Compound; Symmetry; Case; Method; Remark; Result
pristine α-Al2O3(0001); -; ordered monolayer of the thiol C12H23F3S (R-SH → RS* + H*, R = 12,12,12-trifluorododecyl, H* on a surface anion), grafting density 3.41 molecules/nm², 2 per simulation cell; rev-vdW-DF2; "this kind of calculation missed its lab check; such changes were mostly too negative"; coating-induced work function change Δφ from the vacuum level shift under flat-band conditions 2.31 eV
HF adsorbed on amorphous InGaZnO4 with 6.9 OH per nm²; -; coverage 0.86 per nm², intact; rev-vdW-DF2//r²SCAN+rVV10; "not checked against measurements; one small patch, and a learned potential made the glass; the surface is metastable, as it has a lower form; at best metastable, as a reacted form is lower in r2SCAN+rVV10; a bond of the surface opens"; energy of adsorption, negative when adsorption is favorable -0.93 eV
a shorted capacitor of polar (Pca21) Hf0.5Zr0.5O2 (001) between Ti-ended TiN(111) electrodes; -; 8 cation planes thick, ordered alloy, rock-salt TiN strained to fit the film, abrupt single-domain model, polarization counted from cubic fluorite, with 1/6 O added for each outermost cation at its top interface, polarized away from the top interface, planes counted from the interface that the polarization points away from; r²SCAN+rVV10; "not checked against measurements; the film became distorted at an interface"; "average cation charge from Bader analysis in cation layer 1 2.28 e; average cation charge from Bader analysis in cation layer 2 2.67 e; average cation charge from Bader analysis in cation layer 3 2.67 e; average cation charge from Bader analysis in cation layer 4 2.67 e; average cation charge from Bader analysis in cation layer 5 2.67 e; average cation charge from Bader analysis in cation layer 6 2.63 e"
the gas-phase reaction BMe2(SiMe3) → BMe2 + SiMe3; -; -; a collision-limit estimate on r²SCAN-D4//PBE0-D3(BJ); not checked against measurements; "upper limit of log10 k∞ (k∞ in s⁻¹) at 200 °C -16.6; upper limit of log10 k∞ (k∞ in s⁻¹) at 300 °C -10.5; upper limit of log10 k∞ (k∞ in s⁻¹) at 400 °C -6.1"
Ca-substituted polar orthorhombic HfO2 with Ca on 3.12% of cation sites and 1.56% of the O sites vacant to compensate it; -; (001) film, +2% biaxial strain, one Hf31CaO63 SQS; PBEsol; not checked against measurements; "a-axis lattice constant 5.337 Å; lattice parameter b 5.122 Å; c-axis lattice parameter 5.002 Å"
solid Pd(C8H5F3NO)2 (C8H5F3NO has SMILES [O-]C(=Cc1ccccn1)C(F)(F)F); -; molecular crystal, SG P-1, 2 f.u./primitive cell; PBE0-D4//rev-vdW-DF2; the same calculation in rev-vdW-DF2 missed its lab check on differences between like compounds; "static energy of sublimation ΔE_sub, phonons and molecular vibrations excluded 142.7 kJ mol⁻¹; molar enthalpy of sublimation at T = 298 K, taken as the electronic sublimation energy minus 2RT 137.7 kJ mol⁻¹; D4 dispersion contribution to the static sublimation energy 157.6 kJ mol⁻¹"
N2H4 adsorbed on the Mo(110) surface at an ethylbenzene precoverage of 1.7 nm⁻²; -; 1.75 nm² cell, PhEt: ethylbenzene; RPBE//rev-vdW-DF2; "the same calculation in rev-vdW-DF2 missed its lab check on clean surfaces; the search may have missed a lower arrangement of the layer"; E_ad (negative = bound) -0.26 eV
layered hexagonal (held flat) Al0.67Sc0.33N with B on 8.33% of the cation sites; -; clamped to the wurtzite phase's (0001) plane at -1% biaxial strain, one quasi-random Al28Sc16B4N48 cell; LDA; not checked against measurements; "a-axis lattice constant 3.197 Å; c-axis lattice parameter 4.557 Å"
wurtzite-structure AlN with 16.7% of its cation sites occupied by Y; -; (0001) film, -2% biaxial strain, one Al40Y8N48 SQS; LDA; not checked against measurements; √(C_33^D/ρ) 9.37 km/s
interstitial hydrogen in amorphous indium gallium zinc oxide (In:Ga:Zn = 3:1:1); -; 168-atom supercell, sample 8; r²SCAN + transition-state theory; "a learned potential made the glass; the activation energy is too high, to judge by measurements"; "Arrhenius E_a of defect diffusivity D, charge +1, 100–400 °C 1.46 eV; log10 of the frequency factor D_0 for diffusion in cm²/s, charge +1, 100–400 °C -0.4"
surface decomposition of SiClCH3* to SiCH3* + Cl* on the Si termination of TiSi2(111) in the C54 phase; -; -; RPBE//rev-vdW-DF2; -; intrinsic activation energy of the surface step, from the adsorbed reactant 0.43 eV
Ti2N; P42/mnm; F migration by the interstitial mechanism; PBEsol on rescaled r²SCAN geometries; not checked against measurements; "classical migration barrier in the [001] direction (no zero-point correction) 0.14 eV; E_m along [001] (incl. r2SCAN ZPE) 0.14 eV"